At the r2SCAN-D4//ωB97X-D3(BJ) level, the gas-phase reaction CH3C(O)OH + Si(NH2)(OSiH3)3 → NH3 + Si(OSiH3)3(OC(O)(CH3)) (second reactant: a molecular model of an amino group on oxide; surface modeled: silicon oxynitride) (remark: not checked against measurements) shows a ΔH_rxn at 298 K of -45.5 kJ/mol.
According to PBE0-D3(BJ), the gas-phase reaction SiH3N(CH3)2 → SiH2N(CH3)2 + H (remark: not checked against measurements) has an enthalpy of reaction at 298 K of 351.0 kJ/mol and an entropy change on reaction at a temperature of 298 K and a pressure of 1 bar of 115 J/(mol K).
According to ωB97M(2)//PBE0-D3(BJ), the gas-phase reaction CH3CHCHN(CH3)CH3 → CH3CHCHNCH3 + CH3 has an enthalpy of reaction at 298 K of 282.2 kJ/mol.
According to PBE0-D3(BJ)//ωB97X-D3(BJ), the protolytic cleavage of a ligand from Rh(CH2CHCH2)3 by (CH3)3CNH2 yielding Rh((CH3)3CNH)(CH2CHCH2)2 and CH3CHCH2 in the gas phase (remark: the same calculation in ωB97M-V missed its lab check on transition metals' reaction enthalpies) has a ΔH_rxn at 298 K of 81.7 kJ/mol.
According to CCSD(T)//PBE0-D3(BJ), the gas-phase reaction ZnCl(O2CH) → ZnHCl + CO2 (remark: not checked against measurements) has an enthalpy of reaction at 298 K of 63.1 kJ/mol.
According to PBE0-D3(BJ), the gas-phase reaction SiH3(SMe) → SiH2 + MeSH (remark: not checked against measurements) has an enthalpy of reaction at 298 K of 291.4 kJ/mol and a reaction entropy at a temperature of 298 K and a pressure of 1 bar of 150 J/(mol K).
At the rev-vdW-DF2//PBE0-D3(BJ) level, the gas-phase reaction TaH3Cp2 → TaHCp2 + H2 (remark: not checked against measurements) shows an enthalpy of reaction at 298 K of 132.7 kJ/mol.
At the ωB97M-V//ωB97X-D3(BJ) level, the gas-phase silylation SiH2I2 + SiH4 → SiH3SiH2I + HI (remark: not checked against measurements) shows a ΔH_rxn at 298 K of 75.9 kJ/mol, a Gibbs free energy change for the reaction at 100 °C and 1 bar of 69.9 kJ/mol, a Gibbs free energy change for the reaction at 200 °C and 1 bar of 68.2 kJ/mol, a Gibbs free energy change for the reaction at 300 °C and 1 bar of 66.2 kJ/mol and a Gibbs free energy change for the reaction at 400 °C and 1 bar of 64.1 kJ/mol.
At the PBE0-D3(BJ)//ωB97X-D3(BJ) level, MoO2Cl2 + SiH3N(CH3)2 → MoO2(N(CH3)2)Cl + SiH3Cl (ligand exchange, gas phase) (remark: not checked against measurements) shows a ΔH_rxn at 298 K of -33.8 kJ/mol.
According to ωB97M(2)//PBE0-D3(BJ), the gas-phase reaction SiH3(NH2) → SiH2 + NH3 (remark: not checked against measurements) has an enthalpy of reaction at 298 K of 270.0 kJ/mol.
At the PW6B95-D3(BJ)//ωB97X-D3(BJ) level, the gas-phase reaction HF + SiCl(OSiH3)3 → HCl + SiF(OSiH3)3 (second reactant: a molecular model of a chloride; surface modeled: silica) (remark: not checked against measurements) shows a ΔH_rxn at 298 K of -53.3 kJ/mol.
According to ωB97M-V//PBE0-D3(BJ), the gas-phase reaction S(OMe)2 → SH(OMe) + HCHO (remark: not checked against measurements) has an enthalpy of reaction at 298 K of 41.5 kJ/mol, a Gibbs energy change on reaction at 298 K and 1 bar of -7 kJ/mol, a Gibbs energy change on reaction at 500 K and 1 bar of -41 kJ/mol and a Gibbs energy change on reaction at 700 K and 1 bar of -75 kJ/mol.
According to PBE0-D3(BJ), the gas-phase reaction cyclo[C(CH2CH3)(SiH3)CHCHCHCH] → cyclo[C(CHCH3)CHCHCHCH] + SiH4 (remark: not checked against measurements) has an enthalpy of reaction at 298 K of 106.3 kJ/mol and an entropy change on reaction at a temperature of 298 K and a pressure of 1 bar of 152 J/(mol K).
At the PW6B95-D3(BJ)//ωB97X-D3(BJ) level, the gas-phase conversion of Hf(N(CH3)2)4 to Hf(N(CH3)2)3(SiH3) by SiH4 with elimination of HN(CH3)2 (remark: not checked against measurements) shows a ΔH_rxn at 298 K of 76.5 kJ/mol.
At the CCSD(T)//ωB97X-D3(BJ) level, the gas-phase oxidative addition of SiH2Cl2 to Pt(CH3)2 to form PtH(SiHCl2)(CH3)2 (remark: the same calculation in ωB97M-V missed its lab check on transition metals' reaction enthalpies; a species has a lower, rearranged form; the bond is only partly broken in the product) shows a ΔH_rxn at 298 K of -108.5 kJ/mol.
According to ωB97M(2)//PBE0-D3(BJ), the gas-phase reaction AlH3(N(CH3)3) → AlH3 + N(CH3)3 (remark: the same calculation in ωB97M-V missed its lab check) has an enthalpy of reaction at 298 K of 137.0 kJ/mol.
According to r2SCAN-D4//PBE0-D3(BJ), the gas-phase reaction Nb(NtBu)(NEt2)3 + SiH4 → Nb(NtBu)H(NEt2)2 + SiH3(NEt2) (remark: not checked against measurements) has an enthalpy of reaction at 298 K of 51.4 kJ/mol.
According to ωB97M-V//PBE0-D3(BJ), the gas-phase reaction Al(N(CH3)2)2(acac) → Al(N(CH3)2)2(CH3) + CH3C(O)CHCO (acac: acetylacetonate) (remark: not checked against measurements) has an enthalpy of reaction at 298 K of 332.4 kJ/mol.
According to CCSD(T)//PBE0-D3(BJ), the gas-phase reaction Te(OiPr)2 + NH3 → Te(NH2)(OiPr) + iPrOH (remark: not checked against measurements) has an enthalpy of reaction at 298 K of 14.5 kJ/mol.
According to r2SCAN-D4//PBE0-D3(BJ), the gas-phase reaction Bi(NEtMe)3 → BiH(NEtMe)2 + MeN=CHMe (remark: not checked against measurements) has an enthalpy of reaction at 298 K of 80.8 kJ/mol.
According to RPBE//PBE0-D3(BJ), the gas-phase reaction Rh(CH2CHCH2)3 → Rh(CH2CHCH2)2 + CH2CHCH2 (remark: not checked against measurements) has an enthalpy of reaction at 298 K of 158.2 kJ/mol.
According to CCSD(T)//ωB97X-D3(BJ), the gas-phase reaction MoOF4 + cyclo[NHSiH2NHSiH2] → MoO(cyclo[NSiH2NHSiH2])F3 + HF (second reactant: a molecular model of a silazane ring of two Si; surface modeled: silicon nitride) (remark: not checked against measurements; a structure keeps a stray imaginary mode) has a ΔH_rxn at 298 K of 5.6 kJ/mol.
At the PW6B95-D3(BJ)//ωB97X-D3(BJ) level, the gas-phase ligand exchange NbI5 + Al(CH3)3 → Nb(CH3)I4 + Al(CH3)2I (remark: not checked against measurements) shows a ΔH_rxn at 298 K of -25.9 kJ/mol.
According to PBE0-D3(BJ), the gas-phase reaction SiH2(NHtBu)2 → SiH(NHtBu) + tBuNH2 (remark: not checked against measurements) has an enthalpy of reaction at 298 K of 211.9 kJ/mol and a reaction entropy at a temperature of 298 K and a pressure of 1 bar of 180 J/(mol K).